First-principles data

When Li3TaSe4 (I-42m) is calculated with DFT-PBEsol (remark: without LO-TO splitting), the highest-frequency Γ mode without LO–TO splitting is 310 cm-1.